Compound	Symmetry	Case	Method	Net spin moment of the cell [μB]	Largest spin moment on one atom [μB]
Tl₂O₂ClBr	Pmm2	substitutional tellurium on the bromine site, 1 in 4	rVV10	1.002	0.559